Q: What does r2SCAN+rVV10 give for Ag2ZnBe3Al2Te8 (space group P-4)?
A: The net moment is 0.0 μB/atom.

Task: estimate the r2SCAN result for the (100) surface of CuTi5TaO13 (space group Cm) (remark: may be polar).
Answer: surface energy 0.6 J/m2

Q: What does r2SCAN give for MgSc2HfSe6 (space group R3)?
A: The bulk modulus is 70 GPa.

Task: estimate the r2SCAN result for TaNiRh (space group I4mm).
Answer: shear modulus 61 GPa and Young's modulus 170 GPa

Task: estimate the RPBE result for Zr24Au10C12PS (space group P21/m) (compare: elements).
Answer: volume in RPBE 17.22 Å³ per atom, formation energy in RPBE -0.735 eV per atom and largest moment on an atom in RPBE 0.00 μB

Q: What does r2SCAN+rVV10 give for Ba3AgAu (space group Pnma) (remark: with most of the surface rearranged)?
A: The elongation of the equilibrium shape is 1.1, the flatness of the equilibrium shape is 1.04, the share of the equilibrium shape on its main form of face is 31 %, the mean surface energy of the equilibrium shape is 0.48 J/m², the formation energy of a 5 nm particle is -0.233 eV per atom and the sphericity of the equilibrium shape is 0.96.

Q: What does r2SCAN+rVV10 give for Mo3Ga3Ge2As (space group C2)?
A: The bulk modulus is 180 GPa.

Task: estimate the r2SCAN result for Y2Zr7N10 (space group P63/mmc).
Answer: volume 13 Å³/atom